First-principles data

r2SCAN meta-GGA predicts that La2Zn5Pb (Cmcm) has a density ρ of 7.68 g/cm³, a formation energy with respect to competing phases of 8 meV atom⁻¹, a crystal binding energy relative to isolated atoms of 2.73 eV/atom and a DOS at E_F of 0.46 per eV per atom. r2SCAN meta-GGA gives cesium tetrafluorooxovanadate(V) (Pnma, #62) a density ρ of 3.75 g/cm³, a formation energy with respect to competing phases of -65 meV atom⁻¹ and a crystal binding energy relative to isolated atoms of 4.73 eV/atom. r2SCAN meta-GGA predicts that HfCuGe (Pnma, #62) has a density ρ of 11.13 g/cm³, a formation energy with respect to competing phases of 14 meV atom⁻¹, a crystal binding energy relative to isolated atoms of 5.28 eV/atom and a DOS at E_F of 0.39 per eV per atom. r2SCAN+rVV10 predicts that Nd2ZnSb4 (P-4m2, #115) has a density ρ of 7.29 g/cm³, a formation energy with respect to competing phases of -29 meV atom⁻¹ and a DOS at E_F of 0.34 per eV per atom. r2SCAN meta-GGA predicts that Ti2PtSi2 (P4/mbm, #127) has a density ρ of 7.84 g/cm³, a formation energy with respect to competing phases of 21 meV atom⁻¹, a crystal binding energy relative to isolated atoms of 5.80 eV/atom and a DOS at E_F of 0.59 per eV per atom. r2SCAN+rVV10 predicts that In8BiAs7 (F-43m) has a density ρ of 5.86 g/cm³, a formation energy with respect to competing phases of 24 meV atom⁻¹, a crystal binding energy relative to isolated atoms of 3.12 eV/atom and a DOS at E_F of 0.00 per eV per atom. r2SCAN+rVV10 predicts that wurtzite MgTe (P63mc) has a density ρ of 3.77 g/cm³, a formation energy with respect to competing phases of -494 meV atom⁻¹ and a crystal binding energy relative to isolated atoms of 3.18 eV/atom. When it is measured, the density is 3.85 g/cm³ (wurtzite). When MgTe (phase not stated) is measured, the cohesive energy is 2.86 eV per atom (heats of formation). r2SCAN+rVV10 predicts that MgV8O20 (Pm, #6) has a density ρ of 3.53 g/cm³, a formation energy with respect to competing phases of 45 meV atom⁻¹, a crystal binding energy relative to isolated atoms of 5.95 eV/atom and a DOS at E_F of 0.24 per eV per atom. revTPSS gives L12 Cu3Al (Pm-3m, #221) a density ρ of 7.57 g/cm³ and a DOS at E_F of 0.30 per eV per atom. r2SCAN meta-GGA gives skutterudite cobalt triphosphide a density ρ of 4.44 g/cm³, a formation energy with respect to competing phases of -120 meV atom⁻¹, a crystal binding energy relative to isolated atoms of 4.23 eV/atom and a DOS at E_F of 0.02 per eV per atom. Experimentally, CoP3 (Im-3) has a density of 4.41 g/cm³ (skutterudite, 298 K, X-ray density). r2SCAN+rVV10 predicts that LaMnSbO (P4/nmm, #129) has a density ρ of 6.47 g/cm³, a formation energy with respect to competing phases of -103 meV atom⁻¹ and a crystal binding energy relative to isolated atoms of 5.38 eV/atom. r2SCAN meta-GGA gives NaInTe2 (I-42d, #122) a density ρ of 4.25 g/cm³, a formation energy with respect to competing phases of -15 meV atom⁻¹ and a crystal binding energy relative to isolated atoms of 2.76 eV/atom. r2SCAN meta-GGA predicts that Zr5Al3C (P63/mcm, #193) has a density ρ of 5.41 g/cm³, a formation energy with respect to competing phases of 61 meV atom⁻¹, a crystal binding energy relative to isolated atoms of 5.77 eV/atom and a DOS at E_F of 0.67 per eV per atom. r2SCAN+rVV10 gives Ca4Ti4O11 (P1, #1) a density ρ of 3.92 g/cm³, a formation energy with respect to competing phases of 59 meV atom⁻¹, a crystal binding energy relative to isolated atoms of 6.51 eV/atom and a DOS at E_F of 0.23 per eV per atom. OFR2 predicts that Mg2Rh (I4/mmm, #139) has a density ρ of 5.07 g/cm³ and a DOS at E_F of 0.31 per eV per atom. r2SCAN meta-GGA predicts that FeAl31O48 (R3, #146) has a density ρ of 4.03 g/cm³, a formation energy with respect to competing phases of 8 meV atom⁻¹ and a crystal binding energy relative to isolated atoms of 6.40 eV/atom. r2SCAN meta-GGA gives LaMgGa4 (P6/mmm, #191) a density ρ of 5.99 g/cm³, a formation energy with respect to competing phases of 17 meV atom⁻¹, a crystal binding energy relative to isolated atoms of 3.33 eV/atom and a DOS at E_F of 0.29 per eV per atom. r2SCAN meta-GGA predicts that Cu5Si2 (Cmcm, #63) has a density ρ of 7.10 g/cm³, a formation energy with respect to competing phases of 117 meV atom⁻¹, a crystal binding energy relative to isolated atoms of 4.07 eV/atom and a DOS at E_F of 0.33 per eV per atom. r2SCAN+rVV10 predicts that Ti4SnO10 (P42/mnm, #136) has a density ρ of 4.88 g/cm³, a formation energy with respect to competing phases of 25 meV atom⁻¹ and a crystal binding energy relative to isolated atoms of 6.51 eV/atom. r2SCAN meta-GGA gives Ca3SiO5 (I4/mcm) a density ρ of 3.47 g/cm³, a formation energy with respect to competing phases of 63 meV atom⁻¹ and a crystal binding energy relative to isolated atoms of 6.03 eV/atom. As measured, Ca3SiO5 (phase not stated) has a density of 3.13 g/cm³. r2SCAN meta-GGA gives FeZn (P4/mmm, #123) a density ρ of 8.06 g/cm³, a formation energy with respect to competing phases of 4 meV atom⁻¹ and a DOS at E_F of 0.39 per eV per atom. DFT (PBEsol) predicts that SrZn3Ga (I4mm, #107) has a density ρ of 6.01 g/cm³, a formation energy with respect to competing phases of 12 meV atom⁻¹ and a DOS at E_F of 0.45 per eV per atom. r2SCAN meta-GGA gives ScMgIn (P63/mmc, #194) a density ρ of 4.62 g/cm³, a formation energy with respect to competing phases of -2 meV atom⁻¹, a crystal binding energy relative to isolated atoms of 3.10 eV/atom and a DOS at E_F of 0.20 per eV per atom. r2SCAN meta-GGA predicts that Cd5TeS4 (I-4, #82) has a density ρ of 5.02 g/cm³, a formation energy with respect to competing phases of 18 meV atom⁻¹ and a crystal binding energy relative to isolated atoms of 2.68 eV/atom.